Calculated properties

According to first-order quasi-harmonic phonons in HSE06 (with r2SCAN's k-mesh correction), Ga2SbP (space group P-4m2, tetragonal) has a degree of cancellation of the positive part of the thermal expansion by negative-γ phonon modes at 300 K with the HSE06 hybrid functional of 9 %.
According to first-order quasi-harmonic phonons in HSE06 (with r2SCAN's k-mesh correction), Al3GaAs4 (space group P-43m, cubic) has a degree of cancellation of the positive part of the thermal expansion by negative-γ phonon modes at 300 K with the HSE06 hybrid functional of 19 %.
At the first-order quasi-harmonic phonons in HSE06 (with r2SCAN's k-mesh correction) level, Hf3RhO (space group Cmcm) shows a degree of cancellation of the positive part of the thermal expansion by negative-γ phonon modes at 300 K with the HSE06 hybrid functional of 0.00 %, a linear thermal expansion coefficient along the a axis at 300 K (HSE06) of 22.4 ppm/°C, a coefficient of linear thermal expansion α_b along b at 300 K calculated with the HSE06 hybrid functional of 10.4 ppm/°C, a HSE06 α_c at 300 K of -1.2 ppm/°C, a minimum principal thermal expansivity at 300 K calculated with HSE06 of -1.2 ppm/°C and a maximum linear thermal expansion coefficient over all directions at 300 K (HSE06) of 22.4 ppm/°C.
According to first-order quasi-harmonic phonons in HSE06 (with r2SCAN's k-mesh correction), Nd3Te4 (space group I-43d, cubic) has a degree of cancellation of the positive part of the thermal expansion by negative-γ phonon modes at 300 K with the HSE06 hybrid functional of 0.00 %.
At the first-order quasi-harmonic phonons in HSE06 (with r2SCAN's k-mesh correction) level, AlZnSbTe (space group R3m, rhombohedral) shows a degree of cancellation of the positive part of the thermal expansion by negative-γ phonon modes at 300 K with the HSE06 hybrid functional of 17 %.